| Crystal | System | Method | Remark | Result |
|---|---|---|---|---|
| bare AlN(10-10) | surface N atom (bonded to 4 Al; 0.1 Å below the adsorbate-free surface's top heavy atom) beside intact adsorbed W(CO)6, coverage 1.08 per nm² | r²SCAN on r²SCAN+rVV10 geometries | at best metastable, as a reacted form is lower; a bond of the surface opens | ground-state q_Bader(N) -2.39 e; final-state Bader charge of N, including the core-hole charge -1.75 e |
| H loss from adsorbed SiH4 to give SiH3* and H* on the Co/Si termination of CoSi(100) after preadsorption of 3.4 CH2CHCH2/nm² | 1.17 nm² cell | RPBE//rev-vdW-DF2 | not checked against measurements; the layer rearranges into a higher form than its reference, and a lower one may exist; it may split as it lands | reaction energy relative to isolated adsorbed species, without coadsorbate interactions -0.10 eV |
| HCOOH* on CO-precovered Ir(211), 9.1 CO nm⁻² | 1.09 nm² cell | r²SCAN+rVV10//rev-vdW-DF2 | the same calculation in rev-vdW-DF2 missed its lab check on clean surfaces | adsorption energy (negative values indicate binding) -0.89 eV; adsorption energy penalty vs. the clean surface (positive = weaker binding) 0.46 eV |
| hydroxylated m-HfO2(-111) with 2.3 terminal and 2.3 bridging OH groups per nm² | band of the bend of OH bonded to Ga and Hf (the lower in wavenumber of 2 such; one mode per cell) at the reacting site after the step O-H* + GaEt3 → O-GaEt2* + C2H6, 1.3 nm² cell | PBEsol | not checked against measurements; the product may have lower forms; rough, from few k-points | IR intensity per cell summed over both in-plane directions 43 km/mol |